{"compound": "VRuPtAu", "space_group": "#47", "system": "-1.5% equibiaxial strain in (100)", "method": "MACE-MPA-0 (machine-learned potential)", "volume [Å³/atom]": 14.8}
{"compound": "Cd3HgS4", "space_group": "#38", "method": "DFT (LDA)", "volume [Å³/atom]": 23.7}